Calculations on Cl substituting for Se in zinc-blende MgSe [F-43m] (1 in 27) with r2SCAN yield a lattice constant a of 5.946 Å, a mean distance from the doped site to its 4 nearest neighbours of 2.689 Å and a change in volume per atom of -0.074 %. Calculations on DyGe2Mn2(100) [I4/mmm, tetragonal] (3.9 Å film) with PBEsol yield a mean distance to the nearest neighbour of 2.496 Å, a distance between the film's outermost nuclei of 2.616 Å and a shortest distance between two atoms of 2.382 Å. Calculations on Fe2InNb [Fm-3m, cubic] with PET-OMat-S (machine-learned potential) yield a formation energy of 0.0 eV/atom. Calculations on Rh3Sn [Fmmm] with r2SCAN yield a lattice constant a of 5.643 Å, a lattice constant b of 5.644 Å, a lattice constant c of 7.586 Å, a density of 11.75 g/cm³, a mean distance to the nearest neighbour of 2.753 Å and a mean distance from Sn to its 12 nearest neighbours of 2.776 Å. With vdW-DF-C09, we obtain for lithium tungstate-IV(100) [C2/c, monoclinic] (9.8 Å film) an electron affinity of 2.1 eV. With PBEsol, we obtain for Br6Cs2Mn [Fm-3m, cubic] (remark: doubtful) a hole mass (harmonic mean over directions) of 1.222 m_e. Calculations on the (010) surface of Ga2PAs [P21/m] (9.8 Å film) with HSE12 yield an ionization potential of 5.5 eV. With r2SCAN+rVV10, we obtain for AgIr2Mg6 [P-3m1, trigonal] a density of states within about 0.2 eV of the Fermi level of 0.406 states/eV per atom.